AuPS4 (space group P42/mcm)
functional: PBE
mass density: 2.35 g/cm³
E<sub>hull</sub> (compound itself excluded from the hull): -53 meV/atom
energy of cohesion: 3.32 eV/atom

Cs2CdFeO4 (space group I-4)
functional: r2SCAN+U
mass density: 5.35 g/cm³
E<sub>hull</sub> (compound itself excluded from the hull): 65 meV/atom

Co<sub>2</sub>BeSi<sub>2</sub> (space group P-4c2, No. 116)
functional: r2SCAN
mass density: 5.60 g/cm³
E<sub>hull</sub> (compound itself excluded from the hull): 196 meV/atom
energy of cohesion: 4.75 eV/atom
DOS at the Fermi level: 0.08 per eV per atom

Lu<sub>2</sub>ReO<sub>5</sub> (space group C2/m, No. 12)
functional: r2SCAN
mass density: 10.10 g/cm³
E<sub>hull</sub> (compound itself excluded from the hull): 11 meV/atom
energy of cohesion: 6.84 eV/atom

CoFe<sub>3</sub>O<sub>6</sub> (space group R3, No. 146)
functional: r2SCAN+U
mass density: 5.48 g/cm³
E<sub>hull</sub> (compound itself excluded from the hull): 42 meV/atom

KFeSiO4 (space group P63)
functional: PBE
mass density: 2.78 g/cm³
E<sub>hull</sub> (compound itself excluded from the hull): -12 meV/atom
energy of cohesion: 5.35 eV/atom

Na<sub>2</sub>AcCmPo<sub>4</sub> (space group P2/m, No. 10)
functional: r2SCAN
mass density: 7.51 g/cm³
E<sub>hull</sub> (compound itself excluded from the hull): 9 meV/atom
energy of cohesion: 3.59 eV/atom

MnFeO<sub>3</sub> (space group R-3, No. 148)
functional: r2SCAN
mass density: 5.37 g/cm³
E<sub>hull</sub> (compound itself excluded from the hull): 11 meV/atom
energy of cohesion: 5.15 eV/atom
DOS at the Fermi level: 0.31 per eV per atom
measured: MnFeO3 (bixbyite, Ia-3): density 5.032 g/cm³ (X-ray)

bismuth telluroiodide (space group P3m1, No. 156)
functional: rev-vdW-DF2
mass density: 6.70 g/cm³
E<sub>hull</sub> (compound itself excluded from the hull): -32 meV/atom
measured: density 6.91 g/cm³ (experimental density)

paraelectric hexagonal YGaO<sub>3</sub>
functional: r2SCAN
mass density: 5.55 g/cm³
E<sub>hull</sub> (compound itself excluded from the hull): 56 meV/atom
energy of cohesion: 6.07 eV/atom

Na<sub>2</sub>MgSn (space group P6<sub>3</sub>/mmc, No. 194)
functional: PBE
mass density: 2.78 g/cm³
E<sub>hull</sub> (compound itself excluded from the hull): -43 meV/atom
energy of cohesion: 1.92 eV/atom
DOS at the Fermi level: 0.03 per eV per atom

cesium sodium gadolinium chloride (space group Fm-3m, No. 225)
functional: r2SCAN+rVV10
mass density: 3.58 g/cm³
E<sub>hull</sub> (compound itself excluded from the hull): -28 meV/atom
energy of cohesion: 4.00 eV/atom
measured: density 3.52 g/cm³

ordered Cs<sub>0.25</sub>Rb<sub>0.75</sub>F (space group Pm-3m, No. 221)
functional: r2SCAN+rVV10
mass density: 4.18 g/cm³
E<sub>hull</sub> (compound itself excluded from the hull): 15 meV/atom
energy of cohesion: 3.75 eV/atom

Co<sub>5</sub>H (space group C222<sub>1</sub>, No. 20)
functional: r2SCAN
mass density: 8.92 g/cm³
energy of cohesion: 4.28 eV/atom
DOS at the Fermi level: 0.641 per eV per atom

YRh<sub>2</sub>Ga<sub>2</sub> (space group I4/mmm, No. 139)
functional: r2SCAN
mass density: 8.18 g/cm³
energy of cohesion: 5.02 eV/atom
DOS at the Fermi level: 0.43 per eV per atom

lithium hydrogen sulfate (space group P2<sub>1</sub>, No. 4)
functional: PBE
mass density: 1.82 g/cm³
E<sub>hull</sub> (compound itself excluded from the hull): 11 meV/atom
energy of cohesion: 4.30 eV/atom
measured: LiHSO4 (P21/c): density 2.123 g/cm³ (286 K)

Sc<sub>2</sub>MnIr (space group Fm-3m, No. 225)
functional: r2SCAN
mass density: 7.86 g/cm³
energy of cohesion: 5.22 eV/atom
DOS at the Fermi level: 0.527 per eV per atom

SrCaCu<sub>4</sub>S<sub>4</sub> (space group P2/m, No. 10)
functional: r2SCAN+rVV10
mass density: 4.82 g/cm³
E<sub>hull</sub> (compound itself excluded from the hull): 33 meV/atom
energy of cohesion: 4.39 eV/atom

Ni<sub>19</sub>O<sub>21</sub> (space group Immm, No. 71)
functional: r2SCAN+U
mass density: 6.40 g/cm³
E<sub>hull</sub> (compound itself excluded from the hull): 65 meV/atom
DOS at the Fermi level: 0.27 per eV per atom

aluminum selenide (space group Cc, No. 9)
functional: r2SCAN
mass density: 3.81 g/cm³
E<sub>hull</sub> (compound itself excluded from the hull): -44 meV/atom
energy of cohesion: 3.96 eV/atom
measured: density 3.91 g/cm³ (monoclinic); Al2Se3 (phase not stated): cohesive energy 3.93 eV per atom (heats of formation)

Rb<sub>2</sub>KVO<sub>4</sub> (space group P2<sub>1</sub>/m, No. 11)
functional: r2SCAN
mass density: 3.51 g/cm³
E<sub>hull</sub> (compound itself excluded from the hull): -3 meV/atom
energy of cohesion: 4.65 eV/atom

BaPd (space group Pm-3m)
functional: PBE
mass density: 6.84 g/cm³
E<sub>hull</sub> (compound itself excluded from the hull): 72 meV/atom
energy of cohesion: 3.29 eV/atom
DOS at the Fermi level: 0.06 per eV per atom

full-Heusler Pd<sub>2</sub>MnSn
functional: r2SCAN+rVV10
mass density: 9.97 g/cm³
E<sub>hull</sub> (compound itself excluded from the hull): -12 meV/atom
energy of cohesion: 4.50 eV/atom
DOS at the Fermi level: 0.37 per eV per atom

Li<sub>2</sub>CuN (space group P6/mmm, No. 191)
functional: r2SCAN
mass density: 3.54 g/cm³
E<sub>hull</sub> (compound itself excluded from the hull): 35 meV/atom
energy of cohesion: 3.29 eV/atom
DOS at the Fermi level: 0.04 per eV per atom

C15 EuAl<sub>2</sub>
functional: r2SCAN
mass density: 5.26 g/cm³
E<sub>hull</sub> (compound itself excluded from the hull): -33 meV/atom
energy of cohesion: 3.56 eV/atom
DOS at the Fermi level: 0.75 per eV per atom
measured: density 5.098 g/cm³ (X-ray density)

Tl<sub>2</sub>Y<sub>2</sub>SnS<sub>5</sub> (space group R3m, No. 160)
functional: r2SCAN+rVV10
mass density: 5.60 g/cm³
E<sub>hull</sub> (compound itself excluded from the hull): 25 meV/atom
energy of cohesion: 4.69 eV/atom

B1 scandium nitride
functional: PBE
mass density: 4.27 g/cm³
E<sub>hull</sub> (compound itself excluded from the hull): -238 meV/atom
energy of cohesion: 6.60 eV/atom
DOS at the Fermi level: 0.01 per eV per atom
measured: density 4.21 g/cm³ (cubic, theoretical (fully dense) density), cohesive energy 6.7 eV per atom (rock-salt)

Cu<sub>2</sub>OF<sub>2</sub> (space group Fddd, No. 70)
functional: r2SCAN
mass density: 4.12 g/cm³
energy of cohesion: 3.82 eV/atom

KMn(CO3)2 (space group P-1)
functional: r2SCAN+U
mass density: 2.90 g/cm³
E<sub>hull</sub> (compound itself excluded from the hull): -40 meV/atom

Na<sub>2</sub>MnO<sub>3</sub> (space group C2/m, No. 12)
functional: r2SCAN+U
mass density: 4.00 g/cm³
E<sub>hull</sub> (compound itself excluded from the hull): -75 meV/atom

YNi<sub>2</sub>Al<sub>3</sub> (space group P6/mmm, No. 191)
functional: PBE
mass density: 4.97 g/cm³
E<sub>hull</sub> (compound itself excluded from the hull): -9 meV/atom
energy of cohesion: 4.66 eV/atom
DOS at the Fermi level: 0.40 per eV per atom

La6Pb2CN (space group Fm-3m)
functional: r2SCAN
mass density: 7.59 g/cm³
E<sub>hull</sub> (compound itself excluded from the hull): -2 meV/atom
energy of cohesion: 5.00 eV/atom
DOS at the Fermi level: 0.58 per eV per atom